crystal & space group & method & CIE L* & CIE a* & b* & C* value in CIELAB color space \\
\hline
La$_2$AgAu$_3$ & Fmmm & r²SCAN & 78 & 2 & 7 & 8 \\
Sr6Pd5 & Immm & r²SCAN & 80 & 0.00 & 9 & 9 \\